First-principles data

| Formula | System | Functional | Remark | Result |
|---|---|---|---|---|
| freestanding (001)-oriented Hf₀.₅Zr₀.₅O₂ thin film 6 cation layers thick, cut from the ferroelectric orthorhombic Pca2_1 phase | polar axis c, Hf and Zr in alternate planes, with 1 × (O replaced by N on the positive face and O replaced by F on the negative face) per 26 Å² cell | r²SCAN on r²SCAN+rVV10 geometries | not checked against measurements; rough, as the bare film leaves this phase | energy change from the bare film (per pair of charges put on the faces, taking up HF and NH3 and giving off H2O, negative if favorable) 2.710 eV |
| freestanding (010)-oriented ZrO₂ thin film 6 cation layers thick, cut from the ferroelectric orthorhombic Pca2_1 phase | polar axis along c, 3 H₂O adsorbed on each surface per 27 Å² cell | r²SCAN+rVV10 | this method missed its lab check; the bare film is only metastable | energy change from the bare film (per H2O taken up, negative if favorable) -1.469 eV |
| freestanding HfO₂ membrane with (100) faces and 6 cation layers, derived from the cubic Fm-3m polymorph | H₂O adsorbed on both faces, 2 per 25 Å² on each | LDA on r²SCAN+rVV10 geometries | the same calculation in r2SCAN+rVV10 missed its lab check; the film left that phase as it relaxed, and what it became depends on the search; the bare film was held to its symmetry | energy change from the bare film (per H2O taken up, negative if favorable) -2.849 eV |
| a free-standing (001) film of 6 cation layers cut from θ (C2/m) Al2O3 | indexed on a 11.8 × 2.9 × 5.6 Å cell, 2×1 cell, with 2 × (O replaced by 2 F) on each face per 34 Å² cell | LDA on r²SCAN+rVV10 geometries | not checked against measurements | energy change from the bare film (per O replaced by 2 F, taking up HF and giving off H2O, negative if favorable) -3.063 eV |